{"formula": "beta-Si₃N₄", "sg": "P6₃/m", "case": "neutral H at an interstitial site, 28-atom supercell, N-rich conditions", "xc": "MACE-MPA-0 (machine-learned potential)", "formation energy [eV]": 0.20}